Calculated properties

## KNiCrF6 (F-43m)
r²SCAN results
max. atomic moment: 2.44 μB
saturation magnetic polarisation J$_s$: 0.49 T
FM stabilisation energy against the most favourable competing order: 15 meV per magnetic atom